DFT results

hybrid DFT (HSE06) gives VCo2Si in Fm-3m a magnetic moment per atom of 0.75 μ_B/atom.
LDA+SOC predicts that Mn2CuNiSe4 in P-42m has a magnetic moment per atom of 0.88 μ_B/atom.
HISS gives EuPt4Ag in F-43m, cubic (remark: not the ground state) a magnetic moment per atom of 1.18 μ_B/atom.
DFT (r2SCAN) predicts that FeNi7 in P-6m2, hexagonal has a magnetic moment per atom of 1.03 μ_B/atom.